We ran r²SCAN+rVV10 on the reaction C2H4(g) → C2H4* (addition to dangling bonds; one C atom bonds to the bare site) at a bare Si atom at a step's edge on H-precovered 4H-SiC(000-1) surface with bilayer steps, bare only where the reaction needs open sites (neighbouring Si atom carrying H, lateral cell area 2.62 nm²) and found that its length of the new C-Si bond in the product is 1.94 Å.
When the reaction GaCH3* → Ga* + CH3* (decomposition of an adsorbed fragment; the group's CH3 moves to a surface Si atom that is two bonds from its site) bridging the two atoms of one dimer (Si and Si) on Si(001)-(2×1) with no spectator adsorbates around the reaction site (2.36 nm² slab cell) is calculated with r²SCAN+rVV10 (remark: the surface rearranged as it relaxed), the length of the new C-Si bond in the product is 1.88 Å.